gallium nitride GaN, (Fᵢ–Fᵢ) defect complex, charge -1, spin 1/2, about Cs symmetry, nucleus: Ga with 4 N at 1.90 to 1.97 Å, 1.9 Å from the atom with the most spin, mean of 2 alike; DD-PBE0 on HSE06 geometries (remark: the sign means little, as η is near 1); CQ(⁶⁹Ga): 20.8 MHz
amorphous Ga₂O₃, O atom (bonded to 3 Ga; 3.60 Å from the defect) at interstitial H (charge -1; as a hydroxyl; nearest metals Ga at 2.0 Å, Ga at 2.5 Å, Ga at 2.5 Å, Ga at 3.1 Å and Ga at 3.7 Å); LAK on r2SCAN geometries (remark: such values missed their lab check; a learned potential made the glass; metals trap two of the electrons, and in HSE06 such forms are almost never as stable as charge +1); ¹⁷O QCC (C_Q): 4.40 MHz
amorphous InGaZnO4, 12 O atoms (those within 4 Å of the defect) at an O vacancy holding one H (charge -1; as H on metal; the missing O was bonded to 2 Ga and 1 Zn; nearest metals Ga at 1.9 Å, Zn at 2.5 Å, Ga at 2.9 Å, Ga at 3.1 Å and In at 3.6 Å); r2SCAN (remark: not checked against measurements; a learned potential made the glass; metals trap two of the electrons, and in HSE06 such forms are almost never as stable as charge +1; includes a lasting rearrangement of the glass; without the cell's charged background, about 0.2 eV higher per unit of positive charge); mean O 1s binding energy shift in the initial-state approximation, relative to the same atoms without the defect: -0.01 eV
gaseous ZnMeF, name: fluoro(methyl)zinc; ωB97M-V//ωB97X-D3(BJ); vertical ionization energy: 11.42 eV
loss of one Cl atom from adsorbed SiClF₂ to the surface, forming SiF₂* and Cl*, on Si-terminated WSi₂(112) in the tetragonal phase; optB88-vdW//rev-vdW-DF2 (remark: not checked against measurements); surface reaction energy ΔE, each adsorbate in its own cell: -0.17 eV
reaction Ir(cyclo[C(CHCH3)CHCHCHCH])* → Ir* + cyclo[C(CHCH3)CHCHCHCH]* on Si-terminated IrSi(011) (axes b < a < c); optB88-vdW//rev-vdW-DF2 (remark: this method puts whole depositions too far uphill); surface reaction energy ΔE, each adsorbate in its own cell: 1.39 eV
BN in F4̄3m, #216, coherent twin interface on the (111) plane, ortho-twin, ε∥ = −2% (biaxial); HSE06 on r2SCAN geometries; electron potential energy discontinuity at the fault, positive if higher on the cation-face side: 0.030 eV
amorphous mixed oxide of indium, gallium and zinc in the atomic proportions 1:3:2, O atom (neighbours Ga at 1.91 Å (which has 3 O), Ga at 2.00 Å (5 O), Zn at 2.05 Å (4 O), Zn at 2.17 Å (4 O); 3.16 Å from the defect) at an O vacancy (charge +1; the missing O was bonded to 1 In, 1 Ga and 2 Zn; nearest metals Ga at 1.6 Å, Zn at 1.9 Å, Zn at 2.3 Å, In at 2.7 Å and Ga at 3.5 Å); HSE06 on r2SCAN geometries (remark: a learned potential made the glass; this form is never the stable one in HSE06); s-like net spin within the atom's PAW radius: 0.005 electrons; p-projected spin density integrated over the atomic PAW sphere: 0.049 electrons
gallium arsenide GaAs in F4̄3m, #216, H interstitial at the (111) CTB, rotation-type twin boundary, +1 charge state, with respect to its preferred bulk site on the energetically favored side of the polar interface; r2SCAN (VASP) (remark: not checked against measurements; uncertain by about 0.005 eV from the potential step across the fault); site energy at 4.9 Å from the fault center toward the cation face, next to 1 As: 0.004 eV; E_site (5.9 Å from the fault midplane toward the anion face, neighbors: 1 As): 0.519 eV
clean NiSi(010) surface (indexed in Pnma with b as the shortest axis), C atom (in C4F6, which has no bond to the surface; bonded to 2 F and 2 C; one of 2 alike) of reacted octafluorocyclobutane (split into C4F6 (with no bond to the surface) and 2 × F (on Si)), 0.89 nm⁻² coverage; PBEsol ΔSCF on r2SCAN+rVV10 geometries (remark: its lab check passed, but had no case like this; the thin slab distorts; the surface is metastable, as it has a lower form; other products may be lower; a charge-transfer final state, so the main line may lie higher); Fermi-referenced C 1s XPS binding energy calibrated to a single measured peak: 290.27 eV
amorphous SiO₂ with 4.1 OH/nm², MoCl5 adsorbed on a full inhibitor layer of tris(dimethylamino)(methyl)silane (bound by SiMe(NMe2)3 + H* → SiC5H15N2* + C2H7N; 1.4 per nm²), less one molecule per cell,, 1.45 nm² supercell, gas pressure 10 Pa; transition-state theory on optB88-vdW//r2SCAN+rVV10 (remark: not checked against measurements; one patch of a glass that a learned potential made; the slab has a lower form; with estimated vibrations); log10 of the equilibrium site occupancy (fraction of sites) by the intact molecule at 400 °C, neglecting reactions: -3.6
vacuum-separated Hf₀.₅Zr₀.₅O₂ (111) slab containing 8 cation layers and constructed from the monoclinic structure (space group P21/c), alternately stacked Hf and Zr planes, 2 F replacing one O at a coverage of 4 substitution(s) per 49 Å² cell on each face; r2SCAN+rVV10 (remark: not checked against measurements); mean cation Bader charge QB in cation layer 1 from the higher-vacuum-level side: 2.74 e; mean cation Bader charge QB in cation layer 2 from the higher-vacuum-level side: 2.67 e; mean cation Bader charge QB in cation layer 3 from the higher-vacuum-level side: 2.66 e; mean cation Bader charge QB in cation layer 4 from the higher-vacuum-level side: 2.66 e; mean cation Bader charge QB in cation layer 5 from the higher-vacuum-level side: 2.66 e; mean cation Bader charge QB in cation layer 6 from the higher-vacuum-level side: 2.66 e